Calculated properties

- double perovskite Cs2AgAsCl6 [Fm-3m], (110) surface: r2SCAN+rVV10 γ_surf 0.3 J m-2
- cherepanovite (rhodium monoarsenide), (011) face: r²SCAN γ_surf 0.8 J m-2
- YPtBi [F-43m], (111) surface: r2SCAN+rVV10 γ_surf 1.5 J m-2
- Sc2Si2O7 [P-1], (01-2) surface: r²SCAN (remark: perhaps lowered by a distortion) γ_surf 0.8 J m-2